Computed values

Within DD-r²SCAN, the point defect Ru_Hf in monoclinic HfO2 (M_tot = 1 μ_B at q = -1, M_tot = 0 μ_B at q = -2) (remark: such values missed their lab check) is found to have an emission FWHM at 0 K for electron capture in charge state -1 of 0.51 eV.